Q: What does HSE06 on r2SCAN geometries give for interstitial Si at the Frank partial of interstitial type in Si (Fd-3m) (Burgers vector 1/3⟨111⟩, line along ⟨110⟩, fault plane (111), core structure: 5/7 ring, with every atom fourfold, one defect per 15.4 Å of line) (remark: the same calculation in r2SCAN missed its lab check)?
A: The Eb to the dislocation (Eb > 0 attractive), EF − E_VBM = 0.19 eV is 2.04 eV and the Eb to the dislocation (Eb > 0 attractive), EF − E_VBM = 0.8 eV is 3.12 eV.

Task: estimate the B2GP-PLYP-D3(BJ)//ωB97X-D3(BJ) result for the gas-phase dissociative electron attachment e⁻ + AlMe2(OH2) → AlMe(OH2)⁻ (as loosely held pieces) + CH3 (remark: not checked against measurements).
Answer: thermochemical threshold at 0 K 2.10 eV

Task: estimate the r2SCAN result for a Si dangling bond (backed by two Si and one O) with added OH near the interface of La-doped HfO2/SiO2 on Si(001) (0.4 Å deep in Si, interface 4, bottom Si(001)/SiO2 interface) (remark: one site in one model; the site was built around H, so may be tight; a lower structure may be missing; not checked against measurements).
Answer: passivation reaction energy (negative if exothermic) exchanging atoms with O2 molecules and H2 molecules (Fermi level at mid-gap of Si) -4.78 eV and energy of the passivation reaction consuming H2O and liberating 1/2 H2, for a Fermi level in the middle of the Si gap (negative values exothermic) -2.29 eV

Task: estimate the HISS result for interstitial O in amorphous InGaZnO4 (cooled at 3 K/ps) (at a site where it rests at charge 0 as a peroxide ion, with O bonded to Ga at 1.98 Å, In at 2.13 Å, and O bonded to Zn at 2.01 Å, In at 2.23 Å, Fermi level at the conduction band minimum, against ½O2) (remark: a learned potential made the glass; not checked against measurements, and a related check on crystals missed; a single hole may be bound too weakly; one site in one model).
Answer: defect formation energy, q = -1 0.00 eV

Q: What does a collision-limit estimate on PBE0-D3(BJ) give for the gas-phase reaction SnMe3(CH2Ph) → SnMe3 + CH2Ph (remark: not checked against measurements)?
A: The log10 of an upper bound on the high-pressure rate constant in s⁻¹ at 200 °C is -6.7, the log10 of an upper bound on the high-pressure rate constant in s⁻¹ at 300 °C is -2.1 and the log10 of an upper bound on the high-pressure rate constant in s⁻¹ at 400 °C is 1.1.

Q: What does rev-vdW-DF2 give for AlH(acac) on Al/Sc-terminated Al3Sc(111) (acac: acetylacetonate)?
A: The Bader charge on the adsorbate (net) is -0.24 e, the ΔΦ upon adsorption (1 adsorbate per 1.16 nm²) is -0.87 eV and the largest harmonic frequency of the adsorbed species is 3117 cm⁻¹.

Q: What does HSE06-D3(BJ)//r2SCAN+rVV10 give for the reaction SiH2Cl* → SiH2* + Cl* (decomposition of an adsorbed fragment; the group's Cl moves to a surface Ge atom that is three or more bonds from its site, and its Si atom bonds to a surface Ge atom that is two bonds from its site) at the two atoms of one dimer (Ge-SiH2Cl and Ge-Cl) on Si(001) 2×1 surface with the first layer replaced by Ge, without co-adsorbates (2.36 nm² supercell) (remark: r2SCAN+rVV10 missed its lab check on barriers; a state with two lone dangling bonds may have a lower, spin-polarized form)?
A: The forward activation energy is 0.90 eV and the reverse activation energy is 0.53 eV.

Task: estimate the HSE06 result for an arsenic dopant on an oxygen site (As(O)) in baddeleyite (zirconium oxide) (charge 0, spin 1/2, on the O site with 3 Zr at a mean 2.09 Å, about C1 symmetry, nucleus: O with 3 Zr at 2.03 to 2.29 Å, 2.62 Å from the atom with the most spin) (remark: this charge is never the stable one).
Answer: a_iso(¹⁷O) -21.5 MHz, A_dip(¹⁷O) (A∥ = A_iso + 2A_dip) -11.7 MHz, ¹⁷O quadrupole coupling constant -0.55 MHz, EFG asymmetry parameter η 0.84, Voronoi spin population of the atom 0.076 electrons and net s-electron spin within the atom's projector augmented-wave sphere 0.003 electrons

Task: estimate the RPBE//rev-vdW-DF2 result for the reaction Mo(PhEt)2* → Mo(cyclo[C(CHCH3)CHCHCHCHCH])(PhEt)* + H* on Mo(110) precovered with 4.6 O per nm² (1.75 nm² cell, PhEt: ethylbenzene) (remark: the reactant is unbound in this method, so this means little).
Answer: transition-state energy relative to the adsorbed reactant 0.37 eV

Q: What does r2SCAN+rVV10//rev-vdW-DF2 give for CH3CCH adsorbed on Si-terminated Mo3Si(110) (remark: the same calculation in rev-vdW-DF2 missed its lab check on binding energies)?
A: The harmonic ΔG_ads at 200 °C, 10 Pa is -0.98 eV, the harmonic ΔG_ads at 300 °C, 10 Pa is -0.72 eV and the harmonic ΔG_ads at 400 °C, 10 Pa is -0.45 eV.

Task: estimate the transition-state theory on rev-vdW-DF2//r2SCAN+rVV10 result for the etch step CF4(g) → CF3 (on 1 Ga and 1 N) + F (on 1 Ga) (CF4 breaking its C-F bond) on adsorbate-free GaN(10-10) (cell area 0.99 nm²) (remark: not checked against measurements).
Answer: log10 of the elementary-step rate per free surface site in s⁻¹ from the gas at p = 1 Torr and T = 25 °C -20.8, log10 of the elementary-step rate per free surface site in s⁻¹ from the gas at p = 1 Torr and T = 250 °C -10.8, log10 of the elementary-step rate per free surface site in s⁻¹ from the gas at p = 1 Torr and T = 600 °C -5.3, log10 of the rate constant in s⁻¹ for reaction from the adsorbed state at 25 °C -13.5 and log10 of the rate constant in s⁻¹ for reaction from the adsorbed state at 250 °C -2.5

Q: What does ωB97M-V//ωB97X-D3(BJ) give for gaseous CoCl2(OMe2) (name: dichloro(dimethyl ether)cobalt)?
A: The ΔE for cation relaxation from the neutral equilibrium structure is -0.51 eV and the energy of the optimised anion (weakly bound fragments) relative to the anion at the neutral geometry is -0.46 eV.

Q: What does r2SCAN+rVV10 give for HfO2:Al (Pca2₁, 6.25% cation-site substitution, 1.56% of O sites vacant for charge balance) ((001) film with εxx = εyy = -1% in the film plane, one Hf30Al2O63 SQS supercell, homogeneous reversal, former spacer layers carrying the polarization afterwards and former polar layers acting as spacers) (remark: this method missed its lab check; real films switch at far lower fields)?
A: The intrinsic Ec from the steepest slope of the path (forward) is 11.6 MV/cm and the intrinsic coercive field from the maximum slope of the switching path, backward is 9.1 MV/cm.

Q: What does ωB97M-V//ωB97X-D3(BJ) give for the electron-induced ion-pair dissociation of gaseous MoH(CO)2 into CO⁺ and MoH(CO)⁻ (remark: not checked against measurements; a ground state's spin is unsure)?
A: The thermochemical threshold at 0 K is 14.81 eV.

Task: estimate the r2SCAN with semicore states result for an O atom (bonded to 3 Ga at 1.87 to 1.91 Å) in a-InGaZnO (In:Ga:Zn = 1:3:6) (quenched structure 3, no defects) (remark: such values missed their lab check; a learned potential made the glass).
Answer: NQCC C_Q for ¹⁷O 5.65 MHz

Task: estimate the ωB97X-D3(BJ) result for gaseous AlMe2(OH) (name: hydroxodimethylaluminium).
Answer: zero-point vibrational energy (ZPVE) 2.314 eV

Q: What does r2SCAN give for the noncentrosymmetric orthorhombic Pca2₁ polymorph of HfO2 (biaxially strained (-1%) (111) film, monodomain state, direction 1 the long axis and direction 3 the polar axis, with P measured from fluorite) (remark: not checked against measurements)?
A: The piezoelectric coefficient e33 is -1.38 C/m², the piezoelectric coefficient e31 is -1.53 C/m², the piezoelectric coefficient e32 is -1.45 C/m², the piezoelectric coefficient e15 is -0.22 C/m² and the piezoelectric coefficient e24 is 0.66 C/m².

Task: estimate the LAK on r2SCAN geometries result for an H atom (neighbours Ga at 1.54 Å (which has 3 O); nearest O at 2.66 and 2.68 Å) at an O vacancy holding one H (charge -1; as H on metal; the missing O was bonded to 2 In and 1 Ga; nearest metals In at 1.8 Å, In at 2.1 Å, Ga at 2.1 Å, In at 3.7 Å and Ga at 3.7 Å) in non-crystalline In-Ga oxide of metal composition In:Ga = 1:1 (remark: such values missed their lab check, which had only other elements; a learned potential made the glass; metals trap two of the electrons, and in HSE06 such forms are almost never as stable as charge +1).
Answer: C_Q(²H) 0.086 MHz and EFG asymmetry parameter η 0.08

Task: estimate the r2SCAN result for an O atom (bonded to 4 In; 2.67 Å from the defect) at an O vacancy (charge +2; the missing O was bonded to 1 In and 3 Zn; nearest metals Zn at 2.2 Å, Zn at 2.6 Å, In at 2.7 Å, Zn at 2.7 Å and Zn at 3.3 Å) in a-InGaZnO (In:Ga:Zn = 3:1:1) (remark: such values missed their lab check; a learned potential made the glass).
Answer: NQCC C_Q for ¹⁷O 3.91 MHz and EFG asymmetry parameter η 0.43

Q: What does r2SCAN+rVV10 on r2SCAN geometries give for an Ag atom inserted into amorphous Na2Si2O5 (q = 0, mean over supercells) (remark: not checked against measurements; a learned potential made the glass)?
A: The migration barrier over 10 Å from the lowest-energy site is 0.98 eV.

Task: estimate the r2SCAN+rVV10//rev-vdW-DF2 result for the dissociation of adsorbed SiHCl3 into adsorbed SiHCl2 and Cl on Co(0001) (remark: the same calculation in rev-vdW-DF2 missed its lab check; it probably has a faster way to split; the saddle is mainly another motion than the bond's breaking; a reactant or product has no intact minimum; further bonds break past the saddle).
Answer: transition-state energy relative to the adsorbed reactant 0.35 eV and transition-state energy relative to the gas-phase reactant -0.18 eV

Task: estimate the r2SCAN+rVV10 result for adsorbed NH3 on hydroxylated alpha-Al2O3(0001), 15.3 bridging OH/nm² (molecularly adsorbed at 0.73 per nm²) (remark: not checked against measurements).
Answer: binding energy to the surface (negative if bound) -0.54 eV

Task: estimate the PBEsol result for NbRh3 (Pm-3m) (r2SCAN structure).
Answer: ρ₀λ figure of merit in the constant-mean-free-path approximation 9.30 ×10⁻¹⁶ Ω m²

Task: estimate the rev-vdW-DF2 result for OH adsorbed on Si-terminated PtSi(011) (axes b < a < c) (remark: this method missed its lab check).
Answer: formation energy relative to H2O(g) and H2(g) -1.47 eV

Task: estimate the PBEsol (partly with r2SCAN force constants) + T-matrix and Boltzmann transport result for a manganese dopant on a silicon site (Mn(Si)) in zinc-blende carborundum (defect conc. 1E20/cm3, q = +1, 2 unpaired e⁻, excl. free-carrier scattering) (remark: the same calculation in r2SCAN missed its lab check on dopants that give free carriers; the defect's scattering is probably a little low; leaves out scattering by the defect's spin or reorientation; from a small supercell, whose images affect the defect strongly).
Answer: mean phonon-defect scattering rate τ⁻¹ at a frequency of 2 THz 0.16 ns⁻¹, mean phonon-defect scattering rate τ⁻¹ at a frequency of 3 THz 0.95 ns⁻¹, mean phonon-defect scattering rate τ⁻¹ at a frequency of 4 THz 4.1 ns⁻¹, mean phonon-defect scattering rate τ⁻¹ at a frequency of 6 THz 110 ns⁻¹, mean phonon-defect scattering rate τ⁻¹ at a frequency of 8 THz 110 ns⁻¹ and mean phonon-defect scattering rate τ⁻¹ at a frequency of 12 THz 75 ns⁻¹

Task: estimate the HSE06 result for As on Si's site next to As on Si's site in alpha-quartz SiO2 (P3221) (charge +1, spin 1/2, about C1 symmetry, nucleus: O with 2 As at 1.68 to 2.00 Å, 2.0 Å from the atom with the most spin) (remark: this charge is never the stable one).
Answer: principal component of A(¹⁷O) with the smallest absolute value -104 MHz, ¹⁷O A-tensor eigenvalue of intermediate magnitude -105 MHz, principal component of A(¹⁷O) with the largest absolute value -232 MHz and core-polarization contribution to the ¹⁷O isotropic hyperfine coupling constant 35.0 MHz

Q: What does r2SCAN+rVV10 give for a surface Co atom (bonded to 7 Si, and to S of the adsorbate; 0.7 Å below the adsorbate-free surface's top heavy atom) beside reacted SOCl2 (split into OS (on Co and Si) and 2 × Cl (on Co and Si)) on clean CoSi2(111) with the surface stacking sequence Si/Co/Si (surface coverage 0.91 nm⁻²) (remark: other products may be lower)?
A: The min. Co-Si bond distance is 2.26 Å, the distance from Co to its farthest bonded Si neighbor is 2.36 Å and the Co(surface)-S(adsorbate) bond distance is 2.17 Å.

Task: estimate the ωB97M-V//ωB97X-D3(BJ) result for the gas-phase ligand exchange Ru(C2H5)Cp(CO)2 + AlCl3 → RuCpCl(CO)2 + Al(C2H5)Cl2 (remark: not checked against measurements; the saddle lies below the separated products).
Answer: enthalpy of activation at 298 K (singlet pathway, from separated reactants) 24.8 kJ/mol

Task: estimate the r2SCAN result for P42/nmc-phase ZrO2 with 6.25% Al cation substitution, charge-compensated by vacancies on 1.56% of O sites, plus uncompensated vacancies on another 3.12% of O sites (stress-free, Zr30Al2O61 SQS supercell, one configuration) (remark: the same calculation in r2SCAN+rVV10 missed its lab check).
Answer: total energy difference with respect to the polar Pca2_1 polymorph 15.1 meV per formula unit

Task: estimate the HSE06-D3(BJ) on r2SCAN+rVV10 geometries result for R-stacked bilayer BN switching from Ab Bc to Ab Ca stacking by interlayer sliding (1 GPa pressure applied perpendicular to the layers, first letter is the lowest site, anion sites in capitals) (remark: not checked against measurements).
Answer: change in the electrostatic potential discontinuity, top-side minus bottom-side vacuum -271.9 mV and out-of-plane 2D switchable polarisation (magnitude of ΔPz/2) 1.204 pC/m

Task: estimate the LAK on r2SCAN geometries result for an O atom (neighbours Ga at 1.79 Å (which has 4 O), Zn at 1.86 Å (4 O), Zn at 1.95 Å (3 O); 2.41 Å from the defect) at an O vacancy holding two H (charge 0; as two H on metals; the missing O was bonded to 1 In, 1 Ga and 2 Zn; nearest metals In at 1.9 Å, Zn at 2.4 Å, Zn at 2.4 Å, Ga at 2.7 Å and Zn at 3.4 Å) in a-InGaZnO (In:Ga:Zn = 1:1:2) (remark: such values missed their lab check; a learned potential made the glass; includes a lasting rearrangement of the glass).
Answer: NQCC C_Q for ¹⁷O 5.01 MHz and EFG asymmetry parameter η 0.43

Task: estimate the HSE06 result for N-vacancy defect near the interface between Al2O3 and GaN(0001) (d = 1.5 Å from interface 1 into GaN, (0001) Ga-face of GaN abutting Al2O3, NN: 4 Ga) (remark: one site in one model; one charge is only metastable; the defect moves or rebonds away from this site; includes a wider rearrangement of the stack; this method missed its lab check).
Answer: (+1/0) charge transition level above the VBM of GaN 3.91 eV, depth of the (+1/0) level below the GaN conduction band minimum -0.69 eV, Et − Ev (+1/0), a-Al2O3 4.32 eV, CTL (+1/0) depth below the a-Al2O3 CBM 1.12 eV, (+1/-1) charge transition level above the VBM of GaN 3.32 eV and depth of the (+1/-1) level below the GaN conduction band minimum -0.11 eV